| Formula | Symmetry | System | Theory | Remark | Result | experiment |
|---|---|---|---|---|---|---|
| In1 Sb1 (110) | - | 11.4 Å film | HSE | - | electron affinity 3.73 eV | electron affinity = 4.59 eV (single crystal, (110) face, photoelectric threshold minus gap) |
| Ba1 Hf1 O2 (11-20) | R3m | 7.4 Å film | GGA-PBEsol | doubtful: it includes the strain energy of another functional's geometry | surface energy 0.19 J/m2 | - |
| HfTiO4 | P2/c | - | GGA-PBE | - | lattice constant a 4.785 Å; lattice constant b 5.621 Å; lattice constant c 5.082 Å; density 7.061 g/cm³; mean distance to the nearest neighbour 1.941 Å; β of the conventional cell 92.45 ° | HfTiO4 (Pbcn): density = 7.21 g/cm³ |
| Cd1 S2 Se1 Zn2 (100) | Imm2 | 8.0 Å film | GGA-PBE | - | surface energy 0.32 J/m2 | - |